We ran r²SCAN on W2Re3C5 [P-6m2] and found that its atomic volume is 10.1 Å³ per atom.